Calculated properties

Within DFT-PBEsol, MoPt2Co (space group Cmcm) is found to have a volume of 13.8 Å³/atom.

Fe7Ru (space group Fm-3m) was studied in DFT-HSE06, where its net magnetic moment equals 2.91 μB/atom.

orthorhombic RuCo₃Si₈ (space group Cmmm) was studied in DFT-r2SCAN, where its longest distance from Ru to its first shell of neighbours equals 2.430 Å.

trigonal RaHg₂P₂ (space group P-3m1) was studied in DFT-r2SCAN, where its theoretical band gap equals 0.00 eV.